Calculated properties

SiO2(101) (α-cristobalite, 4.9 single silanols/nm²), reaction O-SiH2(NEt2)* + OH → O-SiH2(NEtCHMe)* + H2O (hydrogen abstraction by a radical; following O-H* + SiH2(NEt2)2 → O-SiH2(NEt2)* + HNEt2; the grafted Si is bonded to one O of the surface), 1.63 nm² supercell; HSE06-D3(BJ)//r2SCAN+rVV10 (remark: not checked against measurements; no saddle was found); overall barrier (largest rise from any state to a later one, desorption included) 0.22 eV
a-Al2O3 surface, F surface density 7.2 nm⁻², ligand transfer F* + Zn(C2H5)2 → C2H5* + ZnF(C2H5), which hands C2H5 to a top Al atom (originally bonded to 2 O and 2 F), 1.11 nm² surface cell; r2SCAN+rVV10 (remark: this method missed its lab check on barriers; a more strongly bound state lies off this path; one patch of a glass that a learned potential made; the surface is metastable, as it has a lower form); overall barrier (largest rise from any state to a later one, desorption included) 1.49 eV